DFT results

NdCo2Ge2 [I4/mmm] was studied in GGA-PBEsol, where its volume equals 16.0 Å³/atom.
Within r²SCAN, orthorhombic In<sub>2</sub>AlN<sub>3</sub> [Cmc2<sub>1</sub>, orthorhombic] is found to have a volume of 13.6 Å³/atom.
Cr4SnS8 [F-43m] was studied in r²SCAN, where its volume equals 19.7 Å³/atom.
Within r²SCAN, hexagonal CaAuAs [P6<sub>3</sub>/mmc, hexagonal] is found to have a volume of 22.4 Å³/atom.